DFT results

Calculations on Ti2W2CoAl7 [Imm2] with EAM (force field) yield a cell volume per atom of 16.5 Å³ per atom.